Simulation summary

According to HSE06, the (110) face of AuMg₃Pd in Cmcm (film thickness 9.0 Å) (remark: doubtful: it includes the strain energy of another functional's geometry) has a surface energy of 1.08 J m⁻². According to PBEsol, the (100) face of ScSnTe in P4/nmm (film thickness 10.1 Å) has a surface energy of 0.89 J m⁻². According to r2SCAN, the (001) surface of CaFeGe2O6 in C2/c (10.4 Å film) has a surface energy of 0.90 J m⁻². At the r²SCAN+D3(BJ) level, the (110) surface of Ti3RhZn2 in P4mm (6.6 Å film) shows a surface energy of 2.34 J m⁻². At the HSE06 level, the (001) face of C₃Ta₂Ti₂ in C2/m (film thickness 5.2 Å) (remark: doubtful: it includes the strain energy of another functional's geometry) shows a surface energy of 2.46 J m⁻². According to PBEsol, the (10-10) surface of NiAs-type NbS in P63/mmc (14.1 Å film) has a surface energy of 1.10 J m⁻². At the PBEsol level, the (001) face of Au₂TiZn₂ in Cmcm (film thickness 8.6 Å) shows a surface energy of 1.42 J m⁻². According to r²SCAN+rVV10, the (112̄0) face of CGaMnMo in P3̄m1 (film thickness 4.4 Å) (remark: doubtful: it includes the strain energy of another functional's geometry) has a surface energy of 2.39 J m⁻². At the WC level, the (110) face of AlNb₂Ru₃ in P4/mmm (film thickness 4.4 Å) (remark: doubtful: it includes the strain energy of another functional's geometry) shows a surface energy of 2.41 J m⁻². At the PET-OMAD-S (machine-learned potential) level, the (111) face of Hf₃Si in Pm3̄m (film thickness 9.7 Å) shows a surface energy of 1.72 J m⁻². According to r2SCAN, the (112̄0) face of AlF₆LiRb₂ in P3̄m1 (film thickness 11.7 Å) has a surface energy of 0.35 J m⁻². According to EAM (force field), the (112̄0) face of Co₂NiPd₃ in P3m1 (film thickness 3.9 Å) has a surface energy of 1.90 J m⁻². According to mBEEF, the (010) face of CdO₆Sr₂Te in C2/m (film thickness 8.6 Å) (remark: doubtful: it includes the strain energy of another functional's geometry) has a surface energy of 1.08 J m⁻². According to r2SCAN, the (110) surface of HfIrCoAl in F-43m (4.3 Å film) (remark: doubtful: it includes the strain energy of another functional's geometry) has a surface energy of 2.19 J m⁻². According to PBEsol, the (110) surface of Hf2AgCu in P4mm (7.0 Å film) has a surface energy of 1.91 J m⁻². At the PBEsol level, the (010) face of Ge₄MoRu in P2₁/m (film thickness 5.2 Å) shows a surface energy of 1.54 J m⁻². At the PET-OMAD-S (machine-learned potential) level, the (010) surface of eta-AuSn4 in Ccce (17.6 Å film) shows a surface energy of 0.41 J m⁻². According to PBEsol+D3(BJ), the (001) face of low cristobalite (silicon(IV) oxide) (film thickness 12.3 Å) (remark: doubtful: it includes the strain energy of another functional's geometry) has a surface energy of 2.15 J m⁻². When SiO2 (phase not stated) is measured, the mean surface energy is 0.287 J/m² (surface free energy in vacuo). At the r2SCAN level, the (110) surface of MgZr2Rh in P4mm (6.8 Å film) shows a surface energy of 1.67 J m⁻². At the PBEsol level, the (11-20) surface of CoAgCu5 in R3m (3.9 Å film) shows a surface energy of 1.75 J m⁻². At the r2SCAN level, the (112̄0) face of BaGeIrO₆ in P312 (film thickness 5.1 Å) (remark: not the ground state) shows a surface energy of 0.63 J m⁻². At the PBEsol level, the (112̄0) face of PbSnTe₂ in R3m (film thickness 4.4 Å) shows a surface energy of 0.28 J m⁻². At the PET-MAD-S 1.6 (machine-learned potential) level, the (100) face of AuGa₂Pt₂ in P4/mbm (film thickness 7.4 Å) shows a surface energy of 1.33 J m⁻². According to HISS, the (101) face of Cu₄YZn₂ in I4/mmm (film thickness 11.6 Å) (remark: doubtful: it includes the strain energy of another functional's geometry) has a surface energy of 1.48 J m⁻².